PBE predicts that rhombohedral SnGeCS (#160) (under an applied pressure of 8 GPa) has a density of states within about 0.2 eV of the Fermi level of 0.212 states/eV per atom.

MS2 gives cubic AgLa (#221) a density of states within about 0.2 eV of the Fermi level of 1.011 states/eV per atom and a mean Fermi velocity of 4.836 10⁵ m/s.

PBE gives tetragonal MoCuLi2NaSe4 (#111) (remark: not the ground state; doubtful) a density of states within about 0.2 eV of the Fermi level of 0.256 states/eV per atom and a spin polarisation near the Fermi level of 87.02 %.

PW91 gives hexagonal TiSeTe (#187) (cell parameters taken from MoSeTe) a density of states within about 0.2 eV of the Fermi level of 0.706 states/eV per atom.